C11b Cr$_{2}$Al, -2% uniaxial strain along [100] | DFT-r2SCAN | V/N: 12 Å³ per atom